DFT (LDA) run on Ba2MgAu, film, in (110) orientation,, about 8 Å thick (on the ordered crystal's own axes) finished: work function = 2.7 eV
rVV10 run on CoTeBr (Pmmn), sheet, 1 layer finished: work function = 5.8 eV
DFT-HSE06 run on SrCuNiP2 (I-4m2, #119), (100)-oriented surface, 8.0 Å film finished: work function = 3.5 eV
DFT-PBEsol run on CrFeSi (F-43m, #216), (110)-oriented surface, 9.4 Å film finished: work function = 4.7 eV